Computed values

hexagonal Nb3S4 (P6_3/m), DFT-r2SCAN optimised crystal structure by HSE06 + Boltzmann transport with a constant mean free path (remark: the same calculation in r2SCAN missed its lab check; the mean Hall coefficient's sign depends on the scattering that is assumed; so anisotropic that a polycrystal's value can lie far from the mean) => ordinary R_H at 295 K (H ∥ a, low-field limit, negative if electron-like) 0.967 ×10⁻¹⁰ m³/C, 295 K low-field ordinary Hall coefficient (B along c, electrons negative, holes positive) 20.5 ×10⁻¹⁰ m³/C, ordinary ⟨R_H⟩ (295 K, B → 0, orientation average) 7.47 ×10⁻¹⁰ m³/C
the reactant complex of the gas-phase protolysis ScCl3 + CH3OH → Sc(CH3O)Cl2 + HCl, singlet by PW6B95-D3(BJ)//ωB97X-D3(BJ) (remark: not checked against measurements) => enthalpy relative to the separated reactants at 298 K -131.2 kJ/mol